{"formula": "Ti4Cr2In5", "sg": "P2/m", "xc": "r2SCAN meta-GGA", "volume [Å³ per atom]": 19.0}